{"compound": "SiO2 layer on the (110) surface of silicon", "system": "Si atom (bonded to 1 O at 1.66 Å and 3 Si at 2.34 to 2.40 Å; 5.3 Å from the defect's centre; 0.7 Å into the Si from the interface) at interstitial H (charge +1; 0.1 Å into the amorphous SiO2 from the interface) in a stack", "method": "HSE", "remark": "one small model of the interface", "q_Si (IAO, ground state) [e]": 0.51}
{"compound": "SiO2/4H-SiC(1-100) interface", "system": "Si atom (bonded to 4 O at 1.58 to 1.84 Å; 3.2 Å from the defect's centre; 5.9 Å into the amorphous SiO2 from the other interface) at an O vacancy (charge +2; 4.6 Å into the amorphous SiO2 from the interface) in a stack", "method": "HSE", "remark": "one small model of the interface; atoms move off their sites", "q_Si (IAO, ground state) [e]": 1.84}
{"compound": "Si4O5N2 on Si(001)", "system": "Si atom (bonded to 1 S at 2.13 Å and 3 Si at 2.31 to 2.34 Å; bonded to the added S; 1.3 Å into the Si from the interface) at a Si dangling bond (backed by three Si, a model of the Pb1 centre) with added SH (charge 0; 0.4 Å into the Si from the interface) in a stack", "method": "HSE", "remark": "one small model of the interface", "q_Si (IAO, ground state) [e]": 0.09}